{"compound": "aluminum nitride", "system": "Ca–Sc defect pair (Ca_Al–Sc_Al), charge 0, spin 1/2, about C1 symmetry, nucleus: Al with 4 N at 1.86 to 1.90 Å, 1.9 Å from the atom with the most spin", "method": "r²SCAN on HSE06 geometries", "e²qQ/h of ²⁷Al [MHz]": 5.69, "Voronoi spin population of the atom [electrons]": -0.006}